At the r2SCAN+rVV10 level, NiCu₂Al(100) (I4̄m2) (slab thickness = 7.2 Å) shows a surface energy γ of 2.18 J m-2.
At the rev-vdW-DF2 level, Ti₂Cr₂C₃N (R3̄m) shows a DOS within ~0.4 eV of E_F of 0.564 states/eV per atom.
According to GAM, Cu₂SiO₃ (Cmc2₁) (remark: doubtful: it includes the strain energy of another functional's geometry) has an E_f of -1.32 eV atom⁻¹.
At the DFT (PBEsol) level, Hf substituting for Nb in Ba3SrNb2O9 (P-3m1) (1 in 4) shows a net magnetic moment of the simulation cell (spin only) of 0.926 Bohr magnetons and a largest single-site spin moment (m_max) of 0.245 Bohr magnetons.